Computed values

Bi2O2Te0.5Se0.5 (space group I4/mmm), substitutionally disordered alloy by DFT-HSE06 (remark: The cell didn't keep the structure that is given, since the atoms of one kind of site moved 0.09 Å together, so its values are those of a distorted form) → gaps to the conduction edge at other points (zone-boundary point k = (0.5, 0.5, 0)) 1.07 eV
Y7ScO12 (space group C2/c), O migration by the vacancy mechanism, charge: -2, path: the easiest by HSE06 on a learned potential's paths → migration barrier 1.02 eV
Y0.75Sc0.25B2 (space group P6/mmm), substitutionally disordered alloy by DFT-r2SCAN → mixing energy 24.3 meV/atom, interaction parameter 0.389 eV per shared site, density 4.73 g/cm³, volume above Vegard's law 0.4 %
cubic barium stannate(100) (space group Pm-3m), outermost layer SnO2, subsurface BaO, from the bulk band edges by DFT-HSE06 → electron affinity 4.1 eV [experimental value: BaSnO3 (Pm-3m): electron affinity 3.91 eV]
Na5WO4N (space group Cmc21), (110) surface, ending in half a plane of Na over N, O, half a plane of Na and NaWO, from the bulk band edges by DFT-HSE06 → electron affinity 0.2 eV
rutile germanium dioxide, Ga-H pair (Ga_Ge–H_i) by DFT-HSE06 → net spin moment (charge 0) 0 μB
Be2Ge2AsP3 (space group C2), vanadium-for-Ge substitution by r²SCAN with HSE06 band edges → unpaired electrons (charge 0) 1, unpaired electrons (charge -1) 2
alpha-platinum dioxide (space group P63mc), interstitial Pt (Pt_i) by r²SCAN+rVV10 with HSE06 band edges (remark: further charges may be stable) → unpaired electrons (charge +3) 1, unpaired electrons (charge +2) 2, unpaired electrons (charge +1) 1, unpaired electrons (charge 0) 0.00
C-type yttrium oxide, Ge-vacancy pair (Ge_Y–V_Y) by DFT-r2SCAN (remark: Ge_Y–v_Y(-4) may not be converged) → transition level above valence band (-2/-4) 3.77 eV
Sc8C3N(0001) (space group R-3m), outermost layer 4 Sc, subsurface C3N by DFT-r2SCAN → tensile surface stress averaged over directions -0.1 N/m
Sr2InTaO6 (space group P21/c), Mg on In's site by r²SCAN with HSE06 band edges → emission width at 300 K (electron capture at charge 0) 0.68 eV
TiAu2Zn (space group Fm-3m), (110) surface, ending in TiAu2Zn over TiAu2Zn by DFT-r2SCAN → tensile surface stress averaged over directions 2.1 N/m
T2-MgAl2C2 (space group P-3m1), vacancy on the C sublattice (V_C) by r²SCAN with HSE06 band edges → transition level above valence band (-1/-2) 2.35 eV, transition level below conduction band (-1/-2) 0.15 eV
diamond (carbon), S-H pair (S_C–H_i) by DFT-r2SCAN → transition level above valence band (+1/0) 3.39 eV, transition level above valence band (0/-1) 4.55 eV
Sr2TeF2 (space group I4/mmm), La on Sr's site, in the growth that favours it most by r²SCAN with HSE06 band edges → formation energy with Fermi level in mid gap -0.05 eV
BaSr2As2 (space group P-3m1), interstitial Ba (Ba_i) by r²SCAN+rVV10 with HSE06 band edges (remark: further charges may be stable) → transition level above valence band (+2/+1) 1.84 eV, transition level below conduction band (+2/+1) 0.18 eV, transition level above valence band (+1/0) 1.98 eV, transition level below conduction band (+1/0) 0.04 eV